Compound; Functional; Remark; Length of the newly formed W–Si bond in the first product [Å]; Mayer bond index for the W-Si bond formed in the first product; net atomic charge of W in the first product by Hirshfeld partitioning [e]
gas-phase silylation reaction WCl5 + SiHCl3 → W(SiCl3)Cl4 + HCl; ωB97X-D3(BJ); an atom bridges the metal and another atom in the product; 2.49; 0.86; 0.36